{"compound": "SiC", "space_group": "F-43m", "system": "tensile axis ∥ [211], all other σij = 0", "method": "DFT (PBEsol)", "remark": "the same calculation in r2SCAN missed its lab check", "ideal tensile strength (first peak of the true stress) [GPa]": 50.7}